First-principles data

compound; space group; system; method; remark; ΔE_sub [eV]
Cu2ZnSnS4; I-42m; Re substituting for Sn, 1 in 5; LDA; doubtful: it includes the strain energy of another functional's geometry; 2.00
WMoSeTe3; Pmm2; Br substituting for Te (site 1 of 3), 1 in 12; r2SCAN+rVV10; -; 0.48
Ca2Ag; I4/mmm; Li_Ag, 1 out of 9; HSE; -; 0.56
Sc8CAs3S3; R-3m; P_As, 1 out of 6; vdW-DF2; doubtful: it includes the strain energy of another functional's geometry; -0.62
kesterite Cu2ZnGeS4; -; Be_Zn, 1 out of 4; PET-MAD-S 1.6 (machine-learned potential); -; -0.38
NiAuSnSb; P3m1; Cd_Sn, 1 out of 9; MACE-MPA-0 (machine-learned potential); -; 0.29
Be2SSe; I-42d; As_S, 1 out of 8; LDA; doubtful: it includes the strain energy of another functional's geometry; 3.18
Cu2HgSiS4; Pmn21; Te_Si, 1 out of 4; r²SCAN; -; 3.64
ZrMo2VS8; Imm2; Sc_Mo, 1 out of 4; r2SCAN+D3(BJ); -; -0.26
Ti8C3N4; C2/m; P_C (site 2 of 2), 1 out of 6; r²SCAN; -; 1.99
Mn2CoAl; F-43m; Ge_Co, 1 out of 8; MS0; doubtful: it includes the strain energy of another functional's geometry; 0.96
MoN; P3m1; Ti_Mo, 1 out of 18; GGA-PBEsol; -; -3.33
HfPt2Ni; P4/mmm; Sc_Hf, 1 out of 8; GGA-PBEsol; -; -0.34
K5PdO2Br; P4/mmm; Sr_K (10-fold site), 1 out of 20; SevenNet-l3i5 (machine-learned potential); -; -0.38
B8N3P4As; Pmm2; Ge_B (site 1 of 6), 1 out of 32; r2SCAN+rVV10; -; 2.82
TaRhCo4; F-43m; Sc substituting for Ta, 1 in 4; MACE-MPA-0 (machine-learned potential); -; -0.08